DFT results

compound	space group	case	theory	remark	ΔEf relative to the most stable Sb site (Co-rich limit set by E_f = 0 for a native defect) [eV]	ΔEf relative to the most stable Sb site (Si-rich limit set by E_f = 0 for a native defect) [eV]	relative formation energy of Sb (most stable site = 0) at chemical potentials midway between the two limits [eV]
CoSi	P213	Sb on Co's site	RPBE	not checked against measurements; may not be converged with the cell's size	5.05	1.60	3.33